DFT results

With r2SCAN meta-GGA, we obtain for the (001) surface of Ba4O(O2)3 (C2/m) an ionization potential of 4.34 eV.
Calculations on hexagonal NaPd7 (P6_3/mmc) with r2SCAN meta-GGA yield a volumetric mass density of 10.50 g/cm³, an energy above the convex hull of competing phases of 27 meV/atom, an E_coh per atom of 3.76 eV per atom and a total DOS at the Fermi energy of 1.13 per eV per atom.
With r2SCAN meta-GGA, we obtain for hexagonal KBC7 (P6/mmm) a modulus of elasticity in shear of 63 GPa and a Young's modulus of 156 GPa.
Calculations on orthorhombic W9S16 (Cmcm) with r²SCAN+rVV10 yield an E_f of -0.75 eV per atom.